{"formula": "hydroxylated ZrO₂(-111) in the monoclinic phase, with 4.5 bridging OH/nm²", "case": "reaction [C2H5O]* + HfCl4 → Cl* + [C2H5O]HfCl3 at a full inhibitor layer of ethanol (bound by EtOH + OH* → C2H5O* + H2O; 4.5 per nm²), less one molecule per cell,, 1.33 nm² surface unit cell, gas-phase pressure of 10 Pa", "xc": "transition-state theory on rev-vdW-DF2//r2SCAN+rVV10", "remark": "not checked against measurements; no saddle was found; the products lie above the transition state; with estimated vibrations", "log10 of the net rate per site in s⁻¹, ignoring competing reactions (150 °C)": -5.6, "log10 of the net rate per site in s⁻¹, ignoring competing reactions (250 °C)": -0.9, "log10 of the net rate per site in s⁻¹, ignoring competing reactions (350 °C)": 2.3}
{"formula": "amorphous SiO₂ film surface with an areal OH density of 4.1/nm²", "case": "reaction O-H* + Ru(EtCp)(NC4H4) → O-Ru(EtCp)* + pyrrole (Ru(EtCp)(NC4H4) = (ethylcyclopentadienyl)(pyrrolyl)ruthenium) at a full inhibitor layer of bis(dimethylamino)dimethylsilane (bound by SiMe2(NMe2)2 + H* → SiC4H12N* + C2H7N; 2.1 per nm²), 1.45 nm² surface unit cell, gas-phase pressure of 10 Pa", "xc": "transition-state theory on rev-vdW-DF2//r2SCAN+rVV10", "remark": "not checked against measurements; no saddle was found; one patch of a glass that a learned potential made; the products lie above the transition state; the slab has a lower form; with estimated vibrations", "log10 of the net rate per site in s⁻¹, ignoring competing reactions (150 °C)": -12.2, "log10 of the net rate per site in s⁻¹, ignoring competing reactions (250 °C)": -9.2, "log10 of the net rate per site in s⁻¹, ignoring competing reactions (350 °C)": -7.2}
{"formula": "a-Si₃N₄ surface at coverages of 4.3 nm⁻² for F and 4.3 nm⁻² for NH", "case": "reaction N-H* + MoF6 → N-MoF5* + HF, 1.16 nm² surface unit cell, gas-phase pressure of 10 Pa", "xc": "transition-state theory on r2SCAN+rVV10", "remark": "this method missed its lab check on sticking probabilities; its edge-sharing tetrahedra may be unusually reactive; one patch of a glass that a learned potential made; the slab has a lower form; with estimated vibrations", "log10 of the net rate per site in s⁻¹, ignoring competing reactions (150 °C)": -4.9, "log10 of the net rate per site in s⁻¹, ignoring competing reactions (250 °C)": -4.0, "log10 of the net rate per site in s⁻¹, ignoring competing reactions (350 °C)": -3.4, "log10 of the net rate per site in s⁻¹, ignoring competing reactions (450 °C)": -2.9}
{"formula": "bare Ru(0001)", "case": "reaction Ru(tmm)(CO)3 → C7H5O3Ru* + H* (by C-H scission; Ru(tmm)(CO)3 = tricarbonyl(trimethylenemethane)ruthenium) at a full inhibitor layer of butylphosphonic acid (bound by BuPO3H2 → PC4H10O3* + ½ H2; 5.7 per nm²), less one molecule per cell,, 1.57 nm² cell, gas at 10 Pa", "xc": "transition-state theory on r2SCAN+rVV10", "remark": "not checked against measurements; assumes that the H is carried off; from a constrained structure, not a true saddle; the reference layer relaxed to a lower form; the top may be a constrained point on the way into the layer; with estimated vibrations", "log10 of the net rate per site in s⁻¹, ignoring competing reactions (150 °C)": -19.1, "log10 of the net rate per site in s⁻¹, ignoring competing reactions (250 °C)": -15.7, "log10 of the net rate per site in s⁻¹, ignoring competing reactions (350 °C)": -13.3}
{"formula": "bare Cu(111) surface", "case": "reaction SiH3(NiPr2) → C6H16NSi* + H* (by C-H scission; SiH3(NiPr2) = (diisopropylamino)silane), 0.88 nm² surface unit cell, gas-phase pressure of 10 Pa", "xc": "transition-state theory on r2SCAN+rVV10", "remark": "this method missed its lab check on sticking probabilities; assumes that the H is carried off; with estimated vibrations", "log10 of the net rate per site in s⁻¹, ignoring competing reactions (150 °C)": 0.9, "log10 of the net rate per site in s⁻¹, ignoring competing reactions (250 °C)": 0.9, "log10 of the net rate per site in s⁻¹, ignoring competing reactions (350 °C)": 0.6, "log10 of the net rate per site in s⁻¹, ignoring competing reactions (450 °C)": 0.4}
{"formula": "amorphous Al₂O₃ film surface with an areal OH density of 7.2/nm²", "case": "reaction [C2H5O]* + MoO2Cl2 → Cl* + [C2H5O]MoO2Cl at a full inhibitor layer of ethanol (bound by EtOH + OH* → C2H5O* + H2O; 5.4 per nm²), 1.11 nm² surface unit cell, gas-phase pressure of 10 Pa", "xc": "transition-state theory on ωB97M-V//r2SCAN+rVV10", "remark": "not checked against measurements; an unconfirmed saddle; one patch of a glass that a learned potential made; the separated products may be too high; the slab has a lower form; with estimated vibrations", "log10 of the net rate per site in s⁻¹, ignoring competing reactions (250 °C)": 3.1, "log10 of the net rate per site in s⁻¹, ignoring competing reactions (400 °C)": 2.2, "log10 of the net rate per site in s⁻¹, ignoring competing reactions (550 °C)": 1.6}
{"formula": "amorphous HfO₂ film surface with an areal OH density of 6.7/nm²", "case": "reaction [C6H6N]* + Hf(MeCp)2Me(OMe) → Me* + [C6H6N]Hf(MeCp)2(OMe) (Hf(MeCp)2Me(OMe) = methoxo(methyl)bis(methylcyclopentadienyl)hafnium) at a full inhibitor layer of aniline (bound by aniline + OH* → C6H6N* + H2O; 4.2 per nm²), less one molecule per cell,, 1.19 nm² surface unit cell, gas-phase pressure of 10 Pa", "xc": "transition-state theory on r2SCAN+rVV10", "remark": "not checked against measurements; one patch of a glass that a learned potential made; with estimated vibrations", "log10 of the net rate per site in s⁻¹, ignoring competing reactions (150 °C)": -22.3, "log10 of the net rate per site in s⁻¹, ignoring competing reactions (250 °C)": -18.8, "log10 of the net rate per site in s⁻¹, ignoring competing reactions (350 °C)": -16.5}
{"formula": "clean TiN(100) surface", "case": "reaction PhCOOH → C7H5O2* + H* (by O-H scission, with the H going to the surface's N; PhCOOH = benzoic acid), 1.16 nm² surface unit cell, gas-phase pressure of 10 Pa", "xc": "transition-state theory on r2SCAN+rVV10", "remark": "this method missed its lab check on sticking probabilities; a structure isn't fully relaxed; the path was followed in a higher electronic state; the product can fall back, so it assumes a further step that takes 1 s", "log10 of the net rate per site in s⁻¹, ignoring competing reactions (150 °C)": 3.9, "log10 of the net rate per site in s⁻¹, ignoring competing reactions (250 °C)": 3.3, "log10 of the net rate per site in s⁻¹, ignoring competing reactions (350 °C)": 2.7, "log10 of the net rate per site in s⁻¹, ignoring competing reactions (450 °C)": 1.0}
{"formula": "bare W(110)", "case": "reaction Ru(tmm)(CO)3 → C7H5O3Ru* + H* (by C-H scission; Ru(tmm)(CO)3 = tricarbonyl(trimethylenemethane)ruthenium) at a full inhibitor layer of aniline (bound by aniline → C6H6N* + ½ H2; 2.0 per nm²), less one molecule per cell,, 1.48 nm² cell, gas at 10 Pa", "xc": "transition-state theory on optB88-vdW//r2SCAN+rVV10", "remark": "not checked against measurements; with estimated vibrations", "log10 of the net rate per site in s⁻¹, ignoring competing reactions (150 °C)": 4.2, "log10 of the net rate per site in s⁻¹, ignoring competing reactions (250 °C)": 4.2, "log10 of the net rate per site in s⁻¹, ignoring competing reactions (350 °C)": 4.1}
{"formula": "Mo native oxide, modeled as a-MoO₃ with 4.1 OH/nm²", "case": "reaction O-[C6H11]* + HfCl4 → O-HfCl3* + [C6H11]Cl at a full inhibitor layer of 3-hexyne (bound by hexyne + H* → C6H11*; 2.7 per nm²), less one molecule per cell,, 1.46 nm² surface unit cell, gas-phase pressure of 10 Pa", "xc": "transition-state theory on rev-vdW-DF2//r2SCAN+rVV10", "remark": "not checked against measurements; a structure isn't fully relaxed; from a constrained structure, not a true saddle; one patch of a glass that a learned potential made; with estimated vibrations", "log10 of the net rate per site in s⁻¹, ignoring competing reactions (150 °C)": -13.9, "log10 of the net rate per site in s⁻¹, ignoring competing reactions (250 °C)": -11.4, "log10 of the net rate per site in s⁻¹, ignoring competing reactions (350 °C)": -9.7}
{"formula": "amorphous Ta₂O₅ film surface with an areal OH density of 4.7/nm²", "case": "reaction O-H* + MoCl5 → O-MoCl4* + HCl at a full inhibitor layer of (dimethylamino)trimethylsilane (bound by SiMe3(NMe2) + H* → SiC3H9* + C2H7N; 3.9 per nm²), 1.27 nm² surface unit cell, gas-phase pressure of 10 Pa", "xc": "transition-state theory on optB88-vdW//r2SCAN+rVV10", "remark": "not checked against measurements; a surface atom is drawn up, over an unknown barrier; from a constrained structure, not a true saddle; one patch of a glass that a learned potential made; the final products' energy is unknown; the slab has a lower form; with estimated vibrations", "log10 of the net rate per site in s⁻¹, ignoring competing reactions (250 °C)": -34.7, "log10 of the net rate per site in s⁻¹, ignoring competing reactions (400 °C)": -27.1, "log10 of the net rate per site in s⁻¹, ignoring competing reactions (550 °C)": -22.2}
{"formula": "4H-SiC(0001) surface with each outermost Si atom capped by a single H", "case": "reaction Si-H* + BuSH → Si-SBu* + H2 (BuSH = butanethiol), 0.98 nm² surface unit cell, gas-phase pressure of 10 Pa", "xc": "transition-state theory on ωB97M-V//r2SCAN+rVV10", "remark": "r2SCAN+rVV10 missed its lab check on sticking probabilities; on the hexagonally stacked one of this polytype's two terraces", "log10 of the net rate per site in s⁻¹, ignoring competing reactions (150 °C)": -24.6, "log10 of the net rate per site in s⁻¹, ignoring competing reactions (250 °C)": -20.0, "log10 of the net rate per site in s⁻¹, ignoring competing reactions (350 °C)": -16.9, "log10 of the net rate per site in s⁻¹, ignoring competing reactions (450 °C)": -14.6}
{"formula": "(0001) surface of wurtzite CoO bearing 5.7 bridging OH groups per square nanometre, representing cobalt native oxide", "case": "reaction BuSH → SBu* + H* (by S-H scission; BuSH = butanethiol), 1.40 nm² surface unit cell, gas-phase pressure of 10 Pa", "xc": "transition-state theory on rev-vdW-DF2//r2SCAN+rVV10", "remark": "this method missed its lab check on sticking probabilities; a lower path may exist; an unconfirmed saddle; includes a rearrangement of the surface; the product can fall back, so it assumes a further step that takes 1 s; this method nearly closes the oxide's gap; with estimated vibrations", "log10 of the net rate per site in s⁻¹, ignoring competing reactions (150 °C)": 2.8, "log10 of the net rate per site in s⁻¹, ignoring competing reactions (250 °C)": -0.4, "log10 of the net rate per site in s⁻¹, ignoring competing reactions (350 °C)": -2.6, "log10 of the net rate per site in s⁻¹, ignoring competing reactions (450 °C)": -4.1}
{"formula": "amorphous Si₂N₂O with surface coverages of 1.7 nm⁻² for NH₂, 3.4 nm⁻² for OH and 3.4 nm⁻² for NH", "case": "reaction N-H* + SiCl4 → N-SiCl3* + HCl, 1.18 nm² surface unit cell, gas-phase pressure of 10 Pa", "xc": "transition-state theory on optB88-vdW//r2SCAN+rVV10", "remark": "r2SCAN+rVV10 missed its lab check on sticking probabilities; its edge-sharing tetrahedra may be unusually reactive; one patch of a glass that a learned potential made; the adsorbed by-product has given its proton to another atom; the slab has a lower form", "log10 of the net rate per site in s⁻¹, ignoring competing reactions (150 °C)": -1.5, "log10 of the net rate per site in s⁻¹, ignoring competing reactions (250 °C)": -1.3, "log10 of the net rate per site in s⁻¹, ignoring competing reactions (350 °C)": -1.2, "log10 of the net rate per site in s⁻¹, ignoring competing reactions (450 °C)": -1.2}
{"formula": "Cu₂O(100) with 5.6 bridging OH/nm² (model of native copper oxide)", "case": "reaction O-H* + HfCpCl3 → O-HfCl3* + CpH (HfCpCl3 = trichloro(cyclopentadienyl)hafnium), 1.43 nm² surface unit cell, gas-phase pressure of 10 Pa", "xc": "transition-state theory on optB88-vdW//r2SCAN+rVV10", "remark": "r2SCAN+rVV10 missed its lab check on sticking probabilities; includes a rearrangement of the surface; with estimated vibrations", "log10 of the net rate per site in s⁻¹, ignoring competing reactions (150 °C)": 2.7, "log10 of the net rate per site in s⁻¹, ignoring competing reactions (250 °C)": 2.0, "log10 of the net rate per site in s⁻¹, ignoring competing reactions (350 °C)": 1.4, "log10 of the net rate per site in s⁻¹, ignoring competing reactions (450 °C)": 1.0}
{"formula": "Ge(100)-(2×1):H with one H per dimer atom", "case": "reaction Ge-H* + SiMe3(NMe2) → Ge-SiMe3* + HNMe2 (SiMe3(NMe2) = (dimethylamino)trimethylsilane), 1.28 nm² surface unit cell, gas-phase pressure of 10 Pa", "xc": "transition-state theory on HSE06-D3(BJ)//r2SCAN+rVV10", "remark": "r2SCAN+rVV10 missed its lab check on sticking probabilities", "log10 of the net rate per site in s⁻¹, ignoring competing reactions (150 °C)": -6.9, "log10 of the net rate per site in s⁻¹, ignoring competing reactions (250 °C)": -5.9, "log10 of the net rate per site in s⁻¹, ignoring competing reactions (350 °C)": -5.3, "log10 of the net rate per site in s⁻¹, ignoring competing reactions (450 °C)": -4.8}